Calculated properties

cubic Ti4Ni2O(110) surface [Fd-3m, no. 227]
functional: r2SCAN
surface energy per unit area: 2.45 J/m^2

langasite-type Ca3Ga3NbSi2O14
functional: r2SCAN+U, scaled to measurement
Eem(Mn²⁺) from r²SCAN+U: 2.06 eV

orthorhombic SrCaMgP2 [Cmc2_1, no. 36]
functional: r2SCAN
atomic volume: 24.9 Å³/atom

pyrite-type RuS2 [Pa-3]
functional: a search for surface states (r2SCAN)
theoretical extension of empty surface states into the gap from the conduction band edge: 0.00 eV
theoretical intrusion of filled surface bands into the bulk gap: 0.24 eV
theoretical energy range of the band gap covered by surface states: 0.24 eV

cubic PbPtSe [P2_13, no. 198]
functional: r2SCAN
K0: 102 GPa

orthorhombic Ti3Ru(001) surface [Immm, no. 71]
functional: LDA
surface energy per unit area: 2.61 J/m^2

cubic Ga8BiAs7 [F-43m, no. 216]
functional: HSE06
atomic volume: 24.0 Å³/atom

CdIn2GeAs4 [I-42m], (102) surface
functional: r2SCAN
ΔE_ads of undissociated H2O at the r²SCAN level: -0.80 eV

Rb2Pt(CN)4 [Imma]
functional: r2SCAN+rVV10
crystal density: 3.50 g/cm³
decomposition energy ΔEd (compound minus competing phases): 26 meV per atom
cohesion energy: 5.52 eV/atom

cubic LiBa4B3N6 [Im-3m, no. 229]
functional: r2SCAN
net magnetic moment μ: 0.00 Bohr magnetons per atom

wurtz-stannite Ag2HgGeS4 [Pmn21]
functional: HSE06
net magnetic moment μ: 0.00 Bohr magnetons per atom

orthorhombic Ba2ZnSe3 [Pnma, no. 62]
functional: a fit to the RPA's screening (on r2SCAN's bands)
screening parameter μ: 1.20 Å⁻¹

hexagonal Zr3Pd3Al2 [P6_3/mcm, no. 193]
functional: r2SCAN
lowest formation energy of an AB + BA antisite defect pair: 1.01 eV

cubic Tl6CdBr8(100) surface [Fm-3m, no. 225]
functional: r2SCAN+rVV10
remark: from the mean of two faces 0.4 eV apart
EA (semi-local DFT): 3.11 eV
semi-local DFT ionization potential (IP): 5.61 eV

monoclinic Sr23MgNb4O32 [Cm, no. 8]
functional: r2SCAN
formation energy per atom: -2.93 eV/atom

cubic Na2MoO4 [Fd-3m, no. 227], neutral Vac_O center
functional: r2SCAN
change in net magnetic moment per vacancy: 0.00 Bohr magnetons